formula & space group & case & theory & remark & result \\
\hline
ilmenite NiTiO3 & R-3 & -0.5% uniaxial strain along [0001] & rigid-ion Morse (force field) & not the ground state & E_strain 0.207 meV per atom; applied uniaxial stress (σ > 0 for tension) -1.282 GPa \\
SbScSe₃ & P2₁/m & -1% uniaxial deformation along [100] & LDA & - & E_strain 0.628 meV per atom; applied uniaxial stress (σ > 0 for tension) -0.809 GPa \\
fluorite-type In₂Pt & - & strained +4.5% in shear between [110] and [001] & SevenNet-l3i5 (machine-learned potential) & - & E_strain 2.559 meV per atom; tangential stress 0.798 GPa \\
CdSe & R3m & -3% uniaxial deformation along [11̄00], cell otherwise fixed & PBEsol & - & E_strain 5.885 meV per atom; applied uniaxial stress (σ > 0 for tension) -2.248 GPa \\
AgC₂K & P4/mmm & ε_biax = -0.75% in the (110) plane & rMS-RPBEl & - & E_strain 1.445 meV per atom; half-trace of the in-plane stress tensor (compression negative) -1.111 GPa \\
CaP₂Zn₂ & P3̄m1 & +1.5% uniaxial deformation along [112̄0] & r2SCAN & - & E_strain 1.882 meV per atom; applied uniaxial stress (σ > 0 for tension) 2.097 GPa \\
BaAgAuF6 & C2 & +6.75% shear strain between [001] and [010] & SevenNet-l3i5 (machine-learned potential) & - & E_strain 0.559 meV per atom; tangential stress 0.159 GPa \\
ordered CdS₀.₆Se₀.₄ & I4̄m2 & +1% uniaxial deformation along [001] & SevenNet-l3i5 (machine-learned potential) & - & E_strain 0.210 meV per atom; applied uniaxial stress (σ > 0 for tension) 0.250 GPa \\
Co₂NbZn & Fm3̄m & ε_biax = +1.2% in the (001) plane & PET-OMat-S (machine-learned potential) & - & E_strain 1.925 meV per atom; half-trace of the in-plane stress tensor (compression negative) 1.953 GPa \\
As₃B₇P₂Sb₂ & R3m & ε_biax = +3.6% in the (112̄0) plane & r2SCAN & doubtful: two programs disagree under PBEsol & E_strain 37.24 meV per atom \\
Cu₂O₂Sr & I4₁/amd & -1% uniaxial deformation along [001] & rigid-ion Morse (force field) & doubtful: it relaxed to a cell whose proportions differ from the given one's by over 8% & E_strain 0.705 meV per atom; applied uniaxial stress (σ > 0 for tension) -1.671 GPa \\
Ge₃SeSn₂Te₄ & R3m & -2.4% biaxial strain parallel to (112̄0), zero out-of-plane strain & rVV10 & - & E_strain 9.546 meV per atom; half-trace of the in-plane stress tensor (compression negative) -2.258 GPa \\
wurtzite CdS & - & -1% uniaxial deformation along [11̄00] & Stillinger-Weber (force field) & - & E_strain 0.819 meV per atom; applied uniaxial stress (σ > 0 for tension) -1.058 GPa \\
Ba₂Br₅ & Ibam & ε_biax = -1.5% in the (001) plane & r2SCAN & - & E_strain 2.737 meV per atom; half-trace of the in-plane stress tensor (compression negative) -0.911 GPa \\
Ruddlesden-Popper Ba₂O₄Sn & - & +4.5% uniaxial deformation along [100], cell otherwise fixed & PBEsol & - & E_strain 16.60 meV per atom; applied uniaxial stress (σ > 0 for tension) 7.114 GPa \\
ordered Hg₀.₆Zn₀.₄Te & I4̄m2 & +1.2% uniaxial deformation along [001] & LDA & - & E_strain 0.441 meV per atom; applied uniaxial stress (σ > 0 for tension) 0.376 GPa \\
2H-Si & - & -0.5% uniaxial deformation along [0001] & GFN1-xTB (tight binding) & - & E_strain 0.264 meV per atom; applied uniaxial stress (σ > 0 for tension) -0.773 GPa \\
InSbSe₃ & Cmc2₁ & +1.5% uniaxial deformation along [100] & r2SCAN+D3(BJ) & - & E_strain 1.313 meV per atom; applied uniaxial stress (σ > 0 for tension) 1.042 GPa \\
MgCdSnS3 & P3m1 & -0.5% biaxial strain in the (11-20) plane & PET-OMat-S (machine-learned potential) & - & E_strain 0.420 meV per atom; half-trace of the in-plane stress tensor (compression negative) -0.598 GPa \\
inverse perovskite Ca₃OSn & - & +2.25% biaxial strain parallel to (110), zero out-of-plane strain & r2SCAN+D3(BJ) & - & E_strain 10.71 meV per atom; half-trace of the in-plane stress tensor (compression negative) 3.298 GPa \\
SiZr₂ & I4/mcm & +1.6% biaxial strain parallel to (001), zero out-of-plane strain & PET-OMat-S (machine-learned potential) & - & E_strain 8.967 meV per atom; half-trace of the in-plane stress tensor (compression negative) 4.537 GPa \\
C₃GeSi₄ & P4̄3m & ε_biax = -1.5% in the (001) plane & r2SCAN & - & E_strain 5.957 meV per atom; half-trace of the in-plane stress tensor (compression negative) -5.099 GPa \\
A15 Nb₃Sn & - & -0.8% uniaxial deformation along [001] & MACE-MPA-0 (machine-learned potential) & - & E_strain 0.696 meV per atom; applied uniaxial stress (σ > 0 for tension) -1.492 GPa \\
OZn & - & ε_biax = +0.8% in the (101̄0) plane & AM05 & - & E_strain 0.773 meV per atom; half-trace of the in-plane stress tensor (compression negative) 1.301 GPa \\